Calculated properties

r²SCAN predicts that FeCr2Se4 (space group Fd-3m) (on the lattice of FeCr2S4) has a mean nearest-neighbour (NN) spacing of 2.313 angstrom and an average nearest-neighbor distance at the 4-coordinate Se site of 2.386 angstrom. GGA-PBE gives RbS4I (space group F-43m) (remark: doubtful) a mean nearest-neighbour (NN) spacing of 2.717 angstrom and a d_avg (S site to first-shell neighbours) of 2.463 angstrom. GGA-PBE gives AgLiF2 (space group R-3m) (-3% [1-100] uniaxial strain, lateral dimensions fixed) a mean nearest-neighbour (NN) spacing of 2.028 angstrom, a shortest F–neighbor distance in the first coordination shell of 2.012 angstrom and a longest F–neighbour distance in the first coordination sphere of 2.076 angstrom. GGA-PBEsol gives Ga2NaKTe4 (space group I422) (+2% [110] uniaxial strain, lateral dimensions fixed) a mean nearest-neighbour (NN) spacing of 2.845 angstrom, a shortest Ga–neighbor distance in the first coordination shell of 2.651 angstrom and a longest Ga–neighbour distance in the first coordination sphere of 2.658 angstrom. GGA-PBEsol predicts that ZnGaAlO4 (space group R3m) (+3.38% shear strain between [11-20] and [1-100]) has a mean nearest-neighbour (NN) spacing of 1.917 angstrom, a shortest Ga–neighbor distance in the first coordination shell of 1.804 angstrom and a longest Ga–neighbour distance in the first coordination sphere of 2.051 angstrom. r²SCAN predicts that TaMo3As4 (space group Cmc21) (+4.5% shear strain between [001] and [010]) has a mean nearest-neighbour (NN) spacing of 2.531 angstrom, a shortest As–neighbor distance in the first coordination shell of 2.498 angstrom and a longest As–neighbour distance in the first coordination sphere of 3.051 angstrom. GGA-PBEsol predicts that Nb2Zr3HfN6 (space group P3m1) (+1% (0001) biaxial strain, out-of-plane dimension fixed) has a mean nearest-neighbour (NN) spacing of 2.248 angstrom, a shortest Hf–neighbor distance in the first coordination shell of 2.246 angstrom and a longest Hf–neighbour distance in the first coordination sphere of 2.246 angstrom. GGA-PBE gives B3N2Sb (space group Imm2) (constrained to the B3N2As lattice) a mean nearest-neighbour (NN) spacing of 1.659 angstrom and an average nearest-neighbor distance at the 4-coordinate Sb site of 2.113 angstrom.